Simulation summary

- Hg4SeTe3 (space group R-3m, No. 166): PBEsol E_f -0.07 eV atom⁻¹
- W3MoRu2 (space group Cmmm, No. 65): r²SCAN+SOC E_f 0.20 eV atom⁻¹
- Ta3FeRh2 (space group P4/mmm, No. 123), at the lattice parameters of Hf3FeRh2: r2SCAN lowest zone-center optical phonon frequency (negative if imaginary) 36.79 cm⁻¹
- Mn2FeSn (space group F-43m, No. 216): LDA density of states N(E) averaged over approximately EF ± 0.2 eV 1.236 states/eV per atom, mean Fermi velocity ⟨vF⟩ 1.961 10⁵ m/s, spin polarization around the Fermi energy -26.63 %, maximum atom-resolved spin moment 2.933 μ_B
- BaNiO3 (space group P63mc, No. 186), (0001)-plane biaxial strain: -1%: r2SCAN (remark: doubtful) calculated direct band gap 1.701 eV
- In3Al2N2As3 (space group R3m): r2SCAN theoretical density 5.261 g cm⁻³, average nearest-neighbor distance ⟨dNN⟩ 2.255 Å, a-axis lattice constant 3.836 Å, unit-cell parameter c 48.38 Å, mean bond length between the N site and its 4 nearest neighbours 2.214 Å
- Nb2V2GeSi (space group P4mm): r2SCAN (remark: without LO-TO splitting) highest optical phonon frequency at Γ 411 cm⁻¹
- LaAuInGa2 (space group Imm2, No. 44): r2SCAN intrinsic resistivity at 300 K 24.9 μΩ cm